{"compound": "ScTiN2", "space_group": "R-3m", "method": "r²SCAN", "smallest eigenvalue of the plasma frequency tensor [eV]": 5.61, "intermediate-to-maximum principal plasma frequency ratio": 1, "integrated solar absorptance A_sol of an optically flat surface [%]": 46, "visible light transmittance of a film 200 nm thick [%]": 1, "plasmonic quality factor −ε1/ε2 at 555 nm": 0.00, "reflectivity at 555 nm [%]": 19}
{"compound": "monoclinic Sc4SbTeBr4", "space_group": "P2/m, monoclinic", "method": "r²SCAN", "smallest eigenvalue of the plasma frequency tensor [eV]": 0.40, "intermediate-to-maximum principal plasma frequency ratio": 0.97, "integrated solar absorptance A_sol of an optically flat surface [%]": 65, "visible light transmittance of a film 200 nm thick [%]": 6, "plasmonic quality factor −ε1/ε2 at 555 nm": 0.00, "reflectivity at 555 nm [%]": 16}
{"compound": "hexagonal sodium arsenide (Na2As)", "space_group": "P-62m, hexagonal", "method": "r²SCAN", "smallest eigenvalue of the plasma frequency tensor [eV]": 0.45, "intermediate-to-maximum principal plasma frequency ratio": 0.06, "integrated solar absorptance A_sol of an optically flat surface [%]": 57, "visible light transmittance of a film 10 nm thick [%]": 86, "plasmonic quality factor −ε1/ε2 at 555 nm": 0.00, "reflectivity at 555 nm [%]": 47}
{"compound": "rhombohedral Y2NS", "space_group": "R-3m, rhombohedral", "method": "r²SCAN", "smallest eigenvalue of the plasma frequency tensor [eV]": 3.97, "intermediate-to-maximum principal plasma frequency ratio": 1, "integrated solar absorptance A_sol of an optically flat surface [%]": 52, "visible light transmittance of a film 200 nm thick [%]": 1, "plasmonic quality factor −ε1/ε2 at 555 nm": 0.12, "reflectivity at 555 nm [%]": 27}
{"compound": "LiMg4Pd4GeSb3", "space_group": "R3m", "method": "r2SCAN+rVV10", "smallest eigenvalue of the plasma frequency tensor [eV]": 4.88, "intermediate-to-maximum principal plasma frequency ratio": 0.99, "integrated solar absorptance A_sol of an optically flat surface [%]": 37, "visible light transmittance of a film 10 nm thick [%]": 83, "plasmonic quality factor −ε1/ε2 at 633 nm": 1.36, "reflectivity at 633 nm [%]": 56}
{"compound": "orthorhombic bismuth gallium oxide (Bi7Ga2O11)", "space_group": "Aem2, orthorhombic", "system": "wavelength: 555, thickness: 200", "method": "r²SCAN", "smallest eigenvalue of the plasma frequency tensor [eV]": 0.02, "intermediate-to-maximum principal plasma frequency ratio": 1, "photon-energy span of the optically clear window above the lowest-lying plasmon mode [eV]": 0.09, "reflectivity at 555 nm [%]": 23, "plasmonic quality factor −ε1/ε2 at 555 nm": 0.00, "lightness L*": 55}
{"compound": "orthorhombic Li16Cu32GaGe3Si12", "space_group": "Fmmm, orthorhombic", "method": "r²SCAN", "smallest eigenvalue of the plasma frequency tensor [eV]": 5.94, "intermediate-to-maximum principal plasma frequency ratio": 0.99, "integrated solar absorptance A_sol of an optically flat surface [%]": 28, "visible light transmittance of a film 10 nm thick [%]": 72, "plasmonic quality factor −ε1/ε2 at 633 nm": 2.79, "reflectivity at 633 nm [%]": 77}
{"compound": "tetragonal Sr3Ag8TiNb3O13", "space_group": "P4/nmm, tetragonal", "method": "r2SCAN+rVV10", "smallest eigenvalue of the plasma frequency tensor [eV]": 0.01, "intermediate-to-maximum principal plasma frequency ratio": 1, "integrated solar absorptance A_sol of an optically flat surface [%]": 46, "visible light transmittance of a film 10 nm thick [%]": 84, "plasmonic quality factor −ε1/ε2 at 633 nm": 1.06, "reflectivity at 633 nm [%]": 53}
{"compound": "tetragonal Ca2LaAgCu2O6", "space_group": "P4/mmm, tetragonal", "method": "r²SCAN", "smallest eigenvalue of the plasma frequency tensor [eV]": 0.13, "intermediate-to-maximum principal plasma frequency ratio": 1, "integrated solar absorptance A_sol of an optically flat surface [%]": 55, "visible light transmittance of a film 10 nm thick [%]": 89, "plasmonic quality factor −ε1/ε2 at 633 nm": 0.00, "reflectivity at 633 nm [%]": 30}
{"compound": "Sr16NiGa4Si27", "space_group": "P-6m2", "system": "wavelength: 633, thickness: 10", "method": "r2SCAN+rVV10", "smallest eigenvalue of the plasma frequency tensor [eV]": 2.13, "intermediate-to-maximum principal plasma frequency ratio": 1, "reflectivity at 633 nm [%]": 38, "plasmonic quality factor −ε1/ε2 at 633 nm": 0.02, "lightness L*": 67, "redness (a*)": -1}
{"compound": "cubic Mg8Pd9Sn8 intermetallic", "space_group": "F-43m, cubic", "method": "r²SCAN", "smallest eigenvalue of the plasma frequency tensor [eV]": 5.21, "intermediate-to-maximum principal plasma frequency ratio": 1, "integrated solar absorptance A_sol of an optically flat surface [%]": 24, "visible light transmittance of a film 10 nm thick [%]": 64, "plasmonic quality factor −ε1/ε2 at 633 nm": 2.91, "reflectivity at 633 nm [%]": 84}
{"compound": "hexagonal zirconium nitride (ZrN)", "space_group": "P63/mmc, hexagonal", "system": "wavelength: 633, thickness: 10", "method": "PBEsol", "smallest eigenvalue of the plasma frequency tensor [eV]": 3.59, "intermediate-to-maximum principal plasma frequency ratio": 0.48, "reflectivity at 633 nm [%]": 36, "plasmonic quality factor −ε1/ε2 at 633 nm": 0.00, "lightness L*": 65, "redness (a*)": 2}
{"compound": "trigonal rubidium silver oxide (Rb12Ag3O5)", "space_group": "P321, trigonal", "method": "r2SCAN+rVV10", "smallest eigenvalue of the plasma frequency tensor [eV]": 0.02, "intermediate-to-maximum principal plasma frequency ratio": 1, "integrated solar absorptance A_sol of an optically flat surface [%]": 61, "visible light transmittance of a film 10 nm thick [%]": 93, "plasmonic quality factor −ε1/ε2 at 633 nm": 0.00, "reflectivity at 633 nm [%]": 10}
{"compound": "Mg3TiWN5", "space_group": "Cm", "method": "r²SCAN", "smallest eigenvalue of the plasma frequency tensor [eV]": 0.46, "intermediate-to-maximum principal plasma frequency ratio": 0.18, "integrated solar absorptance A_sol of an optically flat surface [%]": 66, "visible light transmittance of a film 10 nm thick [%]": 66, "plasmonic quality factor −ε1/ε2 at 633 nm": 0.00, "reflectivity at 633 nm [%]": 23}
{"compound": "rhombohedral Na3Sc4NbO6N2", "space_group": "R-3m, rhombohedral", "method": "r2SCAN+rVV10", "smallest eigenvalue of the plasma frequency tensor [eV]": 0.00, "intermediate-to-maximum principal plasma frequency ratio": 1, "integrated solar absorptance A_sol of an optically flat surface [%]": 64, "visible light transmittance of a film 10 nm thick [%]": 76, "plasmonic quality factor −ε1/ε2 at 633 nm": 0.00, "reflectivity at 633 nm [%]": 11}
{"compound": "tetragonal rubidium lithium copper selenide (Rb2LiCu5Se6)", "space_group": "P-4m2, tetragonal", "method": "r²SCAN", "smallest eigenvalue of the plasma frequency tensor [eV]": 2.16, "intermediate-to-maximum principal plasma frequency ratio": 1, "integrated solar absorptance A_sol of an optically flat surface [%]": 63, "visible light transmittance of a film 200 nm thick [%]": 9, "plasmonic quality factor −ε1/ε2 at 555 nm": 0.00, "reflectivity at 555 nm [%]": 7}
{"compound": "rhombohedral magnesium zirconium nitride (Mg3Zr12N16)", "space_group": "R-3m, rhombohedral", "method": "r²SCAN", "smallest eigenvalue of the plasma frequency tensor [eV]": 1.39, "intermediate-to-maximum principal plasma frequency ratio": 1, "integrated solar absorptance A_sol of an optically flat surface [%]": 64, "visible light transmittance of a film 10 nm thick [%]": 63, "plasmonic quality factor −ε1/ε2 at 633 nm": 0.00, "reflectivity at 633 nm [%]": 28}
{"compound": "tetragonal potassium tantalum oxide (K2Ta2O5)", "space_group": "P42/mmc, tetragonal", "method": "r²SCAN", "smallest eigenvalue of the plasma frequency tensor [eV]": 2.11, "intermediate-to-maximum principal plasma frequency ratio": 1, "integrated solar absorptance A_sol of an optically flat surface [%]": 54, "visible light transmittance of a film 10 nm thick [%]": 94, "plasmonic quality factor −ε1/ε2 at 633 nm": 0.00, "reflectivity at 633 nm [%]": 50}
{"compound": "CaY3Te4", "space_group": "Pm-3m", "method": "r2SCAN+rVV10", "smallest eigenvalue of the plasma frequency tensor [eV]": 5.01, "intermediate-to-maximum principal plasma frequency ratio": 1, "integrated solar absorptance A_sol of an optically flat surface [%]": 49, "visible light transmittance of a film 200 nm thick [%]": 12, "plasmonic quality factor −ε1/ε2 at 555 nm": 0.00, "reflectivity at 555 nm [%]": 6}
{"compound": "Sc3ON2", "space_group": "Immm", "method": "r²SCAN", "smallest eigenvalue of the plasma frequency tensor [eV]": 5.12, "intermediate-to-maximum principal plasma frequency ratio": 0.95, "integrated solar absorptance A_sol of an optically flat surface [%]": 39, "visible light transmittance of a film 10 nm thick [%]": 94, "plasmonic quality factor −ε1/ε2 at 633 nm": 1.91, "reflectivity at 633 nm [%]": 63}
{"compound": "tetragonal scandium titanium nitride (Sc15Ti16N32)", "space_group": "P-4m2, tetragonal", "system": "wavelength: 633, thickness: 10", "method": "r²SCAN", "smallest eigenvalue of the plasma frequency tensor [eV]": 3.14, "intermediate-to-maximum principal plasma frequency ratio": 1, "photon-energy span of the optically clear window above the lowest-lying plasmon mode [eV]": 0.00, "reflectivity at 633 nm [%]": 8, "plasmonic quality factor −ε1/ε2 at 633 nm": 0.00, "lightness L*": 49}
{"compound": "triclinic bismuth magnesium zinc oxide (Bi3MgZn2O8)", "space_group": "P-1, triclinic", "method": "r²SCAN", "smallest eigenvalue of the plasma frequency tensor [eV]": 0.86, "intermediate-to-maximum principal plasma frequency ratio": 0.85, "integrated solar absorptance A_sol of an optically flat surface [%]": 83, "visible light transmittance of a film 10 nm thick [%]": 79, "plasmonic quality factor −ε1/ε2 at 633 nm": 0.00, "reflectivity at 633 nm [%]": 16}
{"compound": "orthorhombic tungsten oxide (W5O14)", "space_group": "Cmmm, orthorhombic", "method": "r²SCAN", "smallest eigenvalue of the plasma frequency tensor [eV]": 0.58, "intermediate-to-maximum principal plasma frequency ratio": 0.82, "integrated solar absorptance A_sol of an optically flat surface [%]": 58, "visible light transmittance of a film 200 nm thick [%]": 59, "plasmonic quality factor −ε1/ε2 at 555 nm": 0.00, "reflectivity at 555 nm [%]": 3}
{"compound": "rhombohedral manganese iron aluminum nitride (MnFeAl4N6)", "space_group": "R3m, rhombohedral", "system": "wavelength: 555, thickness: 200", "method": "PBEsol", "smallest eigenvalue of the plasma frequency tensor [eV]": 0.06, "intermediate-to-maximum principal plasma frequency ratio": 1, "reflectivity at 555 nm [%]": 43, "plasmonic quality factor −ε1/ε2 at 555 nm": 0.01, "lightness L*": 71, "redness (a*)": -1}
{"compound": "cubic lithium copper gallium silicide (Li8Cu16GaSi7)", "space_group": "Fm-3m, cubic", "method": "r²SCAN", "smallest eigenvalue of the plasma frequency tensor [eV]": 6.95, "intermediate-to-maximum principal plasma frequency ratio": 1, "integrated solar absorptance A_sol of an optically flat surface [%]": 28, "visible light transmittance of a film 10 nm thick [%]": 72, "plasmonic quality factor −ε1/ε2 at 633 nm": 2.81, "reflectivity at 633 nm [%]": 78}
{"compound": "HoMg2S3", "space_group": "P-3m1", "method": "r2SCAN+rVV10", "smallest eigenvalue of the plasma frequency tensor [eV]": 1.30, "intermediate-to-maximum principal plasma frequency ratio": 1, "integrated solar absorptance A_sol of an optically flat surface [%]": 65, "visible light transmittance of a film 10 nm thick [%]": 84, "plasmonic quality factor −ε1/ε2 at 1550 nm": 5.34, "reflectivity at 1550 nm [%]": 67}
{"compound": "orthorhombic cesium neodymium copper telluride (CsNdCuTe3)", "space_group": "Cmcm, orthorhombic", "system": "wavelength: 1550, thickness: 10", "method": "r²SCAN", "smallest eigenvalue of the plasma frequency tensor [eV]": 0.91, "intermediate-to-maximum principal plasma frequency ratio": 0.67, "reflectivity at 1550 nm [%]": 61, "plasmonic quality factor −ε1/ε2 at 1550 nm": 1.31, "lightness L*": 52, "redness (a*)": -2}
{"compound": "NbTeS4", "space_group": "P-1", "system": "wavelength: 633, thickness: 10", "method": "r²SCAN", "smallest eigenvalue of the plasma frequency tensor [eV]": 0.22, "intermediate-to-maximum principal plasma frequency ratio": 0.77, "reflectivity at 633 nm [%]": 32, "plasmonic quality factor −ε1/ε2 at 633 nm": 0.00, "lightness L*": 58, "redness (a*)": 7}
{"compound": "cubic MgCuSn intermetallic", "space_group": "F-43m, cubic", "system": "wavelength: 633, thickness: 10", "method": "PBEsol", "smallest eigenvalue of the plasma frequency tensor [eV]": 7.06, "intermediate-to-maximum principal plasma frequency ratio": 1, "photon-energy span of the optically clear window above the lowest-lying plasmon mode [eV]": 0.00, "reflectivity at 633 nm [%]": 20, "plasmonic quality factor −ε1/ε2 at 633 nm": 0.00, "lightness L*": 68}
{"compound": "monoclinic In4Se2S3", "space_group": "C2/m, monoclinic", "method": "r2SCAN+rVV10", "smallest eigenvalue of the plasma frequency tensor [eV]": 3.08, "intermediate-to-maximum principal plasma frequency ratio": 0.77, "integrated solar absorptance A_sol of an optically flat surface [%]": 58, "visible light transmittance of a film 200 nm thick [%]": 8, "plasmonic quality factor −ε1/ε2 at 555 nm": 0.00, "reflectivity at 555 nm [%]": 19}
{"compound": "hexagonal potassium calcium nitride (KCa3N12)", "space_group": "P6/mmm, hexagonal", "system": "wavelength: 633, thickness: 10", "method": "r²SCAN", "smallest eigenvalue of the plasma frequency tensor [eV]": 2.10, "intermediate-to-maximum principal plasma frequency ratio": 1, "reflectivity at 633 nm [%]": 38, "plasmonic quality factor −ε1/ε2 at 633 nm": 0.53, "lightness L*": 74, "redness (a*)": -6}
{"compound": "trigonal zinc scandium hafnium nitride (Zn6ScHfN6)", "space_group": "P-3m1, trigonal", "method": "r²SCAN", "smallest eigenvalue of the plasma frequency tensor [eV]": 1.31, "intermediate-to-maximum principal plasma frequency ratio": 1, "integrated solar absorptance A_sol of an optically flat surface [%]": 74, "visible light transmittance of a film 10 nm thick [%]": 78, "plasmonic quality factor −ε1/ε2 at 633 nm": 0.00, "reflectivity at 633 nm [%]": 19}